With r2SCAN+U, we obtain for the (01-12) surface of delafossite CuFeO2 (space group R-3m) a VBM depth below vacuum of 5.01 eV.
Calculations on SnSe (space group R-3m) with r2SCAN+rVV10 yield a density ρ of 5.71 g/cm3, an energy relative to competing phases of 58 meV atom⁻¹ and a cohesion energy of 3.50 eV/atom. Measurements on SnSe (Pnma) find a cohesive energy of 619 kJ/mol, or 3.21 eV per atom (heats of formation). Measurements on SnSe (orthorhombic distorted rock salt, Pnma) find a density of 6.18 g/cm³ (300 K).
With hybrid DFT (HSE06), we obtain for GeSeS (space group I2$_{1}$2$_{1}$2$_{1}$) a calculated electronic band gap of 2.89 eV.
With r2SCANh, we obtain for NdWN$_{3}$ (space group Pna2$_{1}$) a density ρ of 9.76 g/cm3 and an energy relative to competing phases of -61 meV atom⁻¹.
With DFT (r2SCAN), we obtain for Tm2BeB3C2 (space group Amm2) a density ρ of 7.84 g/cm3, an energy relative to competing phases of 101 meV atom⁻¹ and a DOS at the Fermi level of 0.19 per eV per atom.
With hybrid DFT (HSE06), we obtain for double perovskite La$_{2}$MgSnO$_{6}$ a net magnetic moment μ of 0.00 μB/atom.
With DFT (r2SCAN), we obtain for the (01-12) surface of Bi3S4Cl (space group R3m) (remark: perhaps lowered by a distortion) a surface energy γ of 0.32 J/m^2.
With DFT (r2SCAN), we obtain for Ba$_{2}$ScIrO$_{6}$ (space group Fm-3m) an atomic volume of 13.5 Å^3/atom.
With DFT (r2SCAN), we obtain for CaNbN₂ (space group R3̄m, no. 166) an atomic volume of 12.1 Å^3/atom.
Calculations on Mg2GaSbTe2 (space group P3m1) with r2SCAN+rVV10 yield a bulk modulus K of 43 GPa.
With r2SCAN with independent particles and HSE06's gap, at 589 nm, we obtain for NaLuO2 (space group R-3m) (gap: HSE06, wavelength: 589, thickness: 500) a refractive index n at 589 nm (below the direct band gap) of 1.86 and a birefringence at 589 nm (if below the direct band gap) of 0.095.
With anisotropic Eliashberg theory in r2SCAN, we obtain for Mg$_{2}$TiN$_{2}$ (space group P-3m1) (spin-orbit: if heavy) a T$_{c}$ (anisotropic Eliashberg, r2SCAN, any SOC correction included) of 0.6 K.